DFT results

compound, space group, case, method, remark, "maximum stable charge state, q_max [e]"
Al7BN8, Cm, "Mg substituting for B (Mg_B), an ordered alloy", DD-RSH-CAM, a further charge may be stable; this method missed its lab check, 1